## 3C-SiC (F-43m), O on C's site next to a vacancy of Si, 3C polytype, charge +1, spin 3/2, about C3v symmetry, nucleus: C with 4 Si at 1.88 to 1.89 Å, 2.92 Å from the atom with the most spin, mean of 6 alike
HSE06 results
remark: a state with opposed spins is lower; not HSE06's ground state
¹³C hyperfine tensor eigenvalue with the smallest absolute value: 4.36 MHz
middle principal component of the carbon-13 HFC tensor (ordered by magnitude): 4.41 MHz
A(¹³C) principal value (largest in magnitude): 9.10 MHz
core polarisation term of the ¹³C isotropic HFCC: -1.51 MHz

## hexagonal lanthanum(III) oxide (P-3m1), point defect C_O, charge -1, spin 1/2, on the O site with 6 La at a mean 2.73 Å, about D3d symmetry, nucleus: C with 6 La at 2.73 to 2.74 Å, part of the defect and with the most spin
HSE06 results
¹³C hyperfine tensor eigenvalue with the smallest absolute value: -38.9 MHz
middle principal component of the carbon-13 HFC tensor (ordered by magnitude): -38.9 MHz
A(¹³C) principal value (largest in magnitude): 127 MHz
core polarisation term of the ¹³C isotropic HFCC: -68.1 MHz

## diamond (carbon), B_C–V_C, charge -1, spin 1, about C3v symmetry, nucleus: C with 4 C at 1.54 to 1.56 Å, 2.46 Å from the atom with the most spin, mean of 3 alike
HSE06 results
¹³C hyperfine tensor eigenvalue with the smallest absolute value: 11.3 MHz
middle principal component of the carbon-13 HFC tensor (ordered by magnitude): 11.5 MHz
A(¹³C) principal value (largest in magnitude): 17.1 MHz
core polarisation term of the ¹³C isotropic HFCC: -1.71 MHz

## β-trisilicon tetranitride, C_Si–C_Si, charge +1, spin 1/2, about Cs symmetry, nucleus: C with 4 N at 1.46 to 1.53 Å, part of the defect, 1.46 Å from the atom with the most spin
HSE06 results
¹³C hyperfine tensor eigenvalue with the smallest absolute value: -26.8 MHz
middle principal component of the carbon-13 HFC tensor (ordered by magnitude): -32.8 MHz
A(¹³C) principal value (largest in magnitude): -33.1 MHz
core polarisation term of the ¹³C isotropic HFCC: 4.03 MHz

## aluminium nitride (AlN), C_N–H_i, charge +1, spin 1/2, about Cs symmetry, nucleus: C with 1 H at 1.10 Å and 4 Al at 2.00 to 2.22 Å, part of the defect and with the most spin
HSE06 results
¹³C hyperfine tensor eigenvalue with the smallest absolute value: -14.8 MHz
middle principal component of the carbon-13 HFC tensor (ordered by magnitude): -16.5 MHz
A(¹³C) principal value (largest in magnitude): 150 MHz
core polarisation term of the ¹³C isotropic HFCC: -61.9 MHz

## zinc(II) oxide (ZnO), point defect C_O, charge -1, spin 1/2, about C1 symmetry, nucleus: C with 4 Zn at 1.95 to 1.97 Å, part of the defect and with the most spin
HSE06 results
¹³C hyperfine tensor eigenvalue with the smallest absolute value: -15.7 MHz
middle principal component of the carbon-13 HFC tensor (ordered by magnitude): -16.2 MHz
A(¹³C) principal value (largest in magnitude): 148 MHz
core polarisation term of the ¹³C isotropic HFCC: -64.9 MHz

## zinc-blende SiGe (F-43m), C on Si's site next to a vacancy of Si, an ordered alloy, charge -1, spin 1/2, about Cs symmetry, nucleus: C with 4 Ge at 2.07 to 2.09 Å, part of the defect, 4.51 Å from the atom with the most spin
HSE06 results
remark: the ground state is unsure; may be spin-contaminated; rough, as it's sensitive to the k-mesh
¹³C hyperfine tensor eigenvalue with the smallest absolute value: -23.5 MHz
middle principal component of the carbon-13 HFC tensor (ordered by magnitude): -23.6 MHz
A(¹³C) principal value (largest in magnitude): -31.3 MHz
core polarisation term of the ¹³C isotropic HFCC: 2.32 MHz

## alpha-quartz silicon dioxide (P3_221), C_Si–Ga_Si, charge 0, spin 1/2, about C1 symmetry, nucleus: C with 3 O at 1.23 to 1.31 Å, part of the defect, 2.56 Å from the atom with the most spin
HSE06 results
¹³C hyperfine tensor eigenvalue with the smallest absolute value: -0.88 MHz
middle principal component of the carbon-13 HFC tensor (ordered by magnitude): -1.06 MHz
A(¹³C) principal value (largest in magnitude): 1.90 MHz
core polarisation term of the ¹³C isotropic HFCC: 0.01 MHz